{"formula": "InGaAl2Sb2As2", "sg": "Cm", "xc": "optB88-vdW", "remark": "doubtful: it includes the strain energy of another functional's geometry", "formation energy [eV/atom]": -0.04}
{"formula": "Au4Ca4Bi3Sb", "sg": "P-43m", "xc": "DFT (r2SCAN)", "volume [Å³/atom]": 27.0}